Simulation summary

Crystal, System, Functional, Remark, Result
amorphous form of Ga₂O₃, "Ga atom (bonded to 4 O; 2.94 Å from the defect) at interstitial H (charge -1; as H on metal; nearest metals Ga at 1.6 Å, Ga at 2.0 Å, Ga at 2.7 Å, Ga at 2.9 Å and Ga at 2.9 Å)", r²SCAN, such values missed their lab check; a learned potential made the glass; usually not the lowest form at this charge, gallium-71 quadrupolar coupling C_Q -11.3 MHz; η (EFG) 0.32
amorphous Ga-Zn oxide (Ga:Zn = 2:1), "Ga atom (bonded to 4 O; 3.26 Å from the defect) at an O vacancy holding two H (charge +2; as one H on metal and a hydroxyl; the missing O was bonded to 2 Ga and 1 Zn; nearest metals Ga at 1.8 Å, Ga at 1.9 Å, Zn at 3.2 Å, Ga at 3.4 Å and Ga at 3.5 Å)", r²SCAN, such values missed their lab check; a learned potential made the glass, gallium-71 quadrupolar coupling C_Q -12.9 MHz; η (EFG) 0.89
amorphous In-Ga-O with In:Ga = 1:5, "Ga atom (bonded to 5 O at 1.82 to 2.13 Å), quenched structure 5, no defects", LAK on r²SCAN geometries, such values missed their lab check; a learned potential made the glass, gallium-71 quadrupolar coupling C_Q -20.3 MHz
amorphous Ga-Zn-O with Ga:Zn = 5:1, "Ga atom (bonded to 5 O at 1.86 to 2.02 Å), quenched structure 7, no defects", LAK on r²SCAN geometries, such values missed their lab check; a learned potential made the glass, gallium-71 quadrupolar coupling C_Q 9.4 MHz
amorphous In-Ga oxide (In:Ga = 1:2), "Ga atom (bonded to 4 O; 2.09 Å from the defect) at an O vacancy (charge +2; the missing O was bonded to 3 Ga; nearest metals Ga at 2.1 Å, Ga at 2.4 Å, Ga at 2.5 Å, In at 3.2 Å and Ga at 3.3 Å)", LAK on r²SCAN geometries, such values missed their lab check; a learned potential made the glass, gallium-71 quadrupolar coupling C_Q 33.6 MHz
amorphous In-Ga-Zn-O (In:Ga:Zn = 1:4:1), "Ga atom (bonded to 4 O at 1.82 to 1.92 Å), quenched structure 7, no defects", LAK on r²SCAN geometries, such values missed their lab check; a learned potential made the glass, gallium-71 quadrupolar coupling C_Q 15.8 MHz